Computed values

Crystal & System & Theory & Remark & Result \\
\hline
Ir(Me-amd)(CO)2 adsorbed on Ir(111) precovered with 15.5 Zn per nm² & 1.61 nm² cell, Me-amd: N,N'-dimethylacetamidinate & optB88-vdW//rev-vdW-DF2 & the same calculation in rev-vdW-DF2 missed its lab check on clean surfaces & ΔE$_{ads}$ (negative for stable adsorption) -1.42 eV; change in E$_{ads}$ with respect to the pristine surface (positive = less strongly bound) 1.94 eV \\
Rh(CH$_{2}$CHCH$_{2}$)(CO)$_{2}$ adsorbed on Rh(111) with a precoverage of 2.0 CH$_{2}$CHCH$_{2}$ nm⁻² & slab cell with a surface area of 1.01 nm² & RPBE//rev-vdW-DF2 & the same calculation in rev-vdW-DF2 missed its lab check on clean surfaces & ΔE$_{ads}$ (negative for stable adsorption) -1.22 eV; change in E$_{ads}$ with respect to the pristine surface (positive = less strongly bound) 0.41 eV \\
Mo(CH$_{2}$CHCH$_{2}$)$_{4}$ adsorbed on Mo(110) with an O precoverage of 11.4 nm⁻² & slab cell with a surface area of 1.75 nm² & optB88-vdW//rev-vdW-DF2 & the same calculation in rev-vdW-DF2 missed its lab check on clean surfaces; the layer has a lower arrangement that the search missed & ΔE$_{ads}$ (negative for stable adsorption) -1.22 eV \\
SiH$_{3}$CH$_{3}$_ad on the CoSi(100) facet terminated by both Co and Si and already bearing CH$_{3}$ at a surface density of 6.8 nm⁻² & slab cell with a surface area of 1.17 nm² & optB88-vdW//rev-vdW-DF2 & the same calculation in rev-vdW-DF2 missed its lab check on clean surfaces & ΔE$_{ads}$ (negative for stable adsorption) -0.45 eV \\
RuO4 adsorbed on fluorinated bixbyite Y2O3(111), with 3.1 bridging F per nm² & coverage 0.52 per nm², intact & RPBE-D3//r²SCAN+rVV10 & not checked against measurements & binding energy to the surface (negative if bound) -0.71 eV \\
BCl3 adsorbed on bare monoclinic ZrO2(001) & coverage 0.93 per nm², intact & rev-vdW-DF2//r²SCAN+rVV10 & not checked against measurements; the surface is metastable, as it has a lower form; at best metastable, as a reacted form is lower in r2SCAN+rVV10; a bond of the surface opens & binding energy to the surface (negative if bound) -2.64 eV \\
Ru(hfac)2(CO)2 adsorbed on Ru(0001) precovered with 3.8 CO per nm² & 1.59 nm² cell, hfac: hexafluoroacetylacetonate & optB88-vdW//rev-vdW-DF2 & the same calculation in rev-vdW-DF2 missed its lab check on clean surfaces & ΔE$_{ads}$ (negative for stable adsorption) -3.03 eV; change in E$_{ads}$ with respect to the pristine surface (positive = less strongly bound) 0.45 eV \\
adsorbed SiH$_{2}$I$_{2}$ on the silicon-terminated (10$\bar{1}$2) surface of TaSi$_{2}$ already bearing 3.9 N(CH$_{3}$)$_{2}$ per square nanometer & slab cell with a surface area of 1.53 nm² & rev-vdW-DF2 & this method missed its lab check on clean surfaces; an adsorbed state may be short-lived; it may split as it lands & ΔE$_{ads}$ (negative for stable adsorption) -0.39 eV \\
Al(CH$_{3}$)$_{3}$ on RuAl(100), Al termination, precovered with 3.1 (Cp) per nm² & slab cell with a surface area of 1.61 nm² & optB88-vdW//rev-vdW-DF2 & the same calculation in rev-vdW-DF2 missed its lab check on clean surfaces & ΔE$_{ads}$ (negative for stable adsorption) -0.81 eV \\
adsorbed I atom on Si-terminated tetragonal WSi$_{2}$(112) in the presence of preadsorbed Cl (4.8 atoms nm⁻²) & slab cell with a surface area of 1.24 nm² & optB88-vdW//rev-vdW-DF2 & the same calculation in rev-vdW-DF2 missed its lab check on clean surfaces; the surface itself rearranges; the layer rearranges into a higher form than its reference, and a lower one may exist & ΔE$_{ads}$ (negative for stable adsorption) -2.05 eV; change in E$_{ads}$ with respect to the pristine surface (positive = less strongly bound) 0.70 eV \\
Si/Ti-terminated Ti$_{5}$Si$_{3}$(0001) with adsorbed CH$_{4}$ & - & rev-vdW-DF2 & this method missed its lab check; the program warned about an electronic state & ΔE$_{ads}$ (negative for stable adsorption) -0.24 eV \\
MoOCl adsorbed on Si-terminated Mo3Si(110) precovered with 14.8 Si per nm² & 1.35 nm² cell & RPBE//rev-vdW-DF2 & the same calculation in rev-vdW-DF2 missed its lab check on clean surfaces; an adsorbed state may be short-lived; the layer has a lower arrangement that the search missed & ΔE$_{ads}$ (negative for stable adsorption) -3.89 eV; change in E$_{ads}$ with respect to the pristine surface (positive = less strongly bound) 0.05 eV \\